LaNiCuGa (No. 160), (11-20) surface plane, 10.5 Å thick film by HSE06 -> average DOS within approximately ±0.2 eV of the Fermi level 0.614 states/eV per atom
HfZrZn4 (Immm), (100) surface, 4.3 Å film by r2SCAN+SOC -> average DOS within approximately ±0.2 eV of the Fermi level 1.201 states/eV per atom
Mg3Zr4 (No. 176), (0001) surface plane, 12.4 Å thick film by PBEsol -> average DOS within approximately ±0.2 eV of the Fermi level 1.054 states/eV per atom
Sc3Se (No. 63), (001) surface plane, 12.7 Å thick film by vdW-DF3-opt2 -> average DOS within approximately ±0.2 eV of the Fermi level 1.251 states/eV per atom
Ir3Cu4Al3 (No. 10), (100) surface plane, 22.5 Å thick film by r2SCAN (remark: doubtful: the cells may differ in a second way, such as a distortion that only some of them made, so their differences needn't come from the stated change) -> average DOS within approximately ±0.2 eV of the Fermi level 0.428 states/eV per atom
Ru3Rh (No. 44) by r2SCAN+SOC -> average DOS within approximately ±0.2 eV of the Fermi level 0.866 states/eV per atom, average Fermi velocity 5.268 10⁵ m/s
Ag2Cu7 (No. 71), (001) surface plane, 12.5 Å thick film by r2SCAN+D4 (remark: doubtful) -> average DOS within approximately ±0.2 eV of the Fermi level 0.332 states/eV per atom
Mo2RhNi (No. 47), (110) surface plane, 11.0 Å thick film by TASK -> average DOS within approximately ±0.2 eV of the Fermi level 0.932 states/eV per atom
Sc3Zn4Al2 (No. 12), (001) surface plane, 21.8 Å thick film by r2SCAN -> average DOS within approximately ±0.2 eV of the Fermi level 0.545 states/eV per atom
Ag3Cu (No. 123) by WC -> average DOS within approximately ±0.2 eV of the Fermi level 0.271 states/eV per atom, average Fermi velocity 10.34 10⁵ m/s
Sc2Pd2Sn (No. 166), (0001) surface plane, 4.9 Å thick film by r2SCAN -> average DOS within approximately ±0.2 eV of the Fermi level 0.804 states/eV per atom
SrFeRhAs2 (No. 119), (100) surface plane, 7.9 Å thick film by r2SCAN+rVV10 -> average DOS within approximately ±0.2 eV of the Fermi level 0.403 states/eV per atom, spin polarization P close to the Fermi level 32.95 %, largest local spin magnetic moment μ_spin 2.509 μ_B
Ag5Zn2Ga4 (No. 12), (100) surface plane, 9.2 Å thick film by HSE06 -> average DOS within approximately ±0.2 eV of the Fermi level 0.299 states/eV per atom
LuB2C (No. 55), (100) surface plane, 13.3 Å thick film by r2SCAN+D4 -> average DOS within approximately ±0.2 eV of the Fermi level 0.181 states/eV per atom
Zr2Nb2C3 (No. 166) by HSE06 -> average DOS within approximately ±0.2 eV of the Fermi level 0.314 states/eV per atom
IrRh3Cu3 (No. 176), (0001) surface plane, 10.8 Å thick film by r2SCAN -> average DOS within approximately ±0.2 eV of the Fermi level 1.080 states/eV per atom
Co5Se8 (F-43m), (001) surface, 4.8 Å film by PBEsol -> average DOS within approximately ±0.2 eV of the Fermi level 0.611 states/eV per atom
Mg3Ga (Pm-3m), (111) surface, 12.5 Å film by r2SCAN+SOC (remark: doubtful) -> average DOS within approximately ±0.2 eV of the Fermi level 0.372 states/eV per atom
SrMg6La5 (No. 71), (001) surface plane, 8.4 Å thick film by PBEsol (remark: doubtful) -> average DOS within approximately ±0.2 eV of the Fermi level 1.356 states/eV per atom
Ba4Sr4Ca5 (No. 87), (100) surface plane, 14.8 Å thick film by vdW-DF2 -> average DOS within approximately ±0.2 eV of the Fermi level 1.488 states/eV per atom
Co2Pd2Ni (I4mm), (110) surface, 3.7 Å film by HSE06 -> average DOS within approximately ±0.2 eV of the Fermi level 0.239 states/eV per atom, spin polarization P close to the Fermi level -15.87 %, largest local spin magnetic moment μ_spin 2.304 μ_B
Ti5Ru4Rh (No. 123), (101) surface plane, 12.0 Å thick film by BEEF-vdW -> average DOS within approximately ±0.2 eV of the Fermi level 0.727 states/eV per atom
ZrRhAg2 (No. 139), (100) surface plane, 3.8 Å thick film by HSEsol -> average DOS within approximately ±0.2 eV of the Fermi level 0.511 states/eV per atom
Ca2YAu2AgIn3 (No. 38) by HSE06 (remark: doubtful) -> average DOS within approximately ±0.2 eV of the Fermi level 0.448 states/eV per atom
LaY4Al2, (11-20) film, about 8 Å thick (on the ordered crystal's own axes), with Ga for the outermost Al by LDA -> average DOS within approximately ±0.2 eV of the Fermi level 1.259 states/eV per atom
MoIr5 (No. 12), (100) surface plane, 12.2 Å thick film by r2SCAN+SOC -> average DOS within approximately ±0.2 eV of the Fermi level 0.960 states/eV per atom
MnFe2 (No. 69) by r2SCAN -> average DOS within approximately ±0.2 eV of the Fermi level 0.787 states/eV per atom, average Fermi velocity 3.603 10⁵ m/s, spin polarization P close to the Fermi level 48.82 %, largest local spin magnetic moment μ_spin 2.412 μ_B
Ta5W4Pd (No. 123), (101) surface plane, 12.7 Å thick film by SG4 -> average DOS within approximately ±0.2 eV of the Fermi level 0.814 states/eV per atom
CoPtCu (No. 99), (110) surface plane, 3.8 Å thick film by PBEsol -> average DOS within approximately ±0.2 eV of the Fermi level 0.879 states/eV per atom, spin polarization P close to the Fermi level -54.24 %, largest local spin magnetic moment μ_spin 2.002 μ_B
Pt3CuAl6 (No. 156) by mBEEF -> average DOS within approximately ±0.2 eV of the Fermi level 0.187 states/eV per atom
Nb6WPd (No. 139), (100) surface plane, 11.4 Å thick film by r2SCAN+rVV10 -> average DOS within approximately ±0.2 eV of the Fermi level 0.991 states/eV per atom
MnRh6Al5 (Cmmm), (010) surface, 18.9 Å film by HSE06 -> average DOS within approximately ±0.2 eV of the Fermi level 0.170 states/eV per atom, spin polarization P close to the Fermi level -2.60 %, largest local spin magnetic moment μ_spin 4.261 μ_B